Computed values

optB88-vdW//rev-vdW-DF2 predicts that dissociation of adsorbed cyclo[CCHCH(O)CH<sub>2</sub>CH<sub>2</sub>CH] into cyclo[CCCH<sub>2</sub>CH<sub>2</sub>CH(O)CH]* and H* on W(110) (remark: the same calculation in rev-vdW-DF2 missed its lab check) has an activation energy from the adsorbed reactant of 0.38 eV.
RPBE//rev-vdW-DF2 gives the loss of one H atom from adsorbed Ni(C<sub>2</sub>H<sub>5</sub>)Cl to the Al/Ni-terminated NiAl(110) surface, leaving Ni(C<sub>2</sub>H<sub>4</sub>)Cl* and H* (remark: the barrier may be too low, as DFT didn't follow the whole path) an activation energy from the adsorbed reactant of 0.52 eV.
optB88-vdW//rev-vdW-DF2 predicts that the reaction RhO(Cp)* → RhO* + (Cp)* on Rh(111) (remark: the same calculation in rev-vdW-DF2 missed its lab check; DFT didn't follow the whole path) has an activation energy from the adsorbed reactant of 0.86 eV.
rev-vdW-DF2 predicts that CH<sub>3</sub>NC(CH<sub>3</sub>)NCH(a) → CH<sub>3</sub>CNCH<sub>3</sub>(a) + HCN(a) on the ruthenium (10-11) surface (remark: this method missed its lab check) has an activation energy from the adsorbed reactant of 0.59 eV.